Computed values

porous organosilicate glass (SiCOH) with two methyl groups to three Si (modelled as Si27C18O45H54), one triplet O2 molecule, at one cell's lowest site, centred 2.64 Å from the nearest atom of the undisturbed glass, closest contact O to H 2.70 Å by rev-vdW-DF2 on r²SCAN+rVV10 geometries (remark: not checked against measurements; the glass is a bond-switching model; the search can miss sites where the gas takes an electron or reacts) → solution energy E_sol (gas-phase reference, negative = bound) -0.19 eV